Calculated properties

Sc-V co-doped m-Hf0.5Zr0.5O2 (P21/c), 9.38 cat% Sc and 9.38 cat% V (zero stress, one Hf13Zr13Sc3V3O64 special quasirandom structure (SQS)) was studied in r²SCAN+rVV10, where its mean Z* of Sc equals 3.94 e, its mean Z* of Hf equals 5.27 e, its mean Z* of Zr equals 5.33 e, its mean Z* of V equals 5.60 e and its mean Z* of O equals -2.60 e.